Calculated properties

crystal; space group; experiment; theory; result
delafossite NbCuN2 (01-12); -; -; r²SCAN; surface energy 0.66 J/m2
NbTi3O6; R3, #146; -; r²SCAN; volume 10.7 Å³/atom
Ni18SiSb17; Cm, #8; -; r²SCAN; net moment 0.00 μB/atom
VO; R-3, #148; VO (face-centred cubic, Fm-3m): formation enthalpy -431.8 kJ/mol, or -2.238 eV/atom (298 K); r²SCAN; energy of formation -2.24 eV/atom
SnBa2Se3F2 (001); Pnma, #62; -; r2SCAN+rVV10; surface energy 0.48 J/m2
Ge2SiN4; Imma, #74; -; r²SCAN; net moment 0.00 μB/atom
NbSeS2; P-1, #2; -; r2SCAN+rVV10; energy of formation -0.88 eV/atom
α-MoSi2 (103); I4/mmm, #139; -; r²SCAN; surface energy 2.42 J/m2
Cs3FeMo2S6O24; P-3, #147; -; r2SCAN+U; computed band gap with spin-orbit coupling 1.36 eV
Zn4MgS5; P3m1, #156; -; r²SCAN; volume 19.6 Å³/atom
Bi2PbO6; P-31m, #162; -; r²SCAN; net moment 0.00 μB/atom
W2HgTe4; R-3m, #166; -; HSE06+D3; "computed least direct gap 1.76 eV; computed band gap with spin-orbit coupling 1.02 eV; density 10.65 g/cm³; energy above competing phases 58 meV/atom"
LaB3N; I4/mmm; -; r²SCAN; volume 11.9 Å³/atom
Ni2Sb; P4/nmm, #129; -; r²SCAN; volume 14.4 Å³/atom
Sn2CuPd6; P4_2/mnm, #136; -; r²SCAN; bulk modulus 164 GPa
Ag4Ir4O13; F-43m; -; r²SCAN; "shear modulus 78 GPa; Young's modulus 200 GPa"
Mg4Ga6Se13; I-43m; -; r2SCAN+rVV10; "hole mass in the lightest direction 2.52 mₑ; hole mass in the heaviest direction 2.52 mₑ; distance from the holes' edge to the other spin's 0.00 eV; holes' distance to the next band at their edge 0.00 eV"
NbTiCdLaO7 (031); Imma, #74; -; GGA-PBEsol; surface energy 0.99 J/m2
Mn5Ga3; Cmmm; -; r²SCAN; volume 14.2 Å³/atom
TiSr2GeO6; P4/mmm, #123; -; r2SCAN+rVV10; bulk modulus 196 GPa
Zn4PS2Br; I-4, #82; -; HSE; volume 21.7 Å³/atom
BeMgYPN4; I-4, #82; -; r²SCAN; volume 10.3 Å³/atom
TmNdO2Te; I4mm, #107; -; r²SCAN; bulk modulus 84 GPa
LaRbSiO4 (111); Pnma, #62; -; r²SCAN; surface energy 0.77 J/m2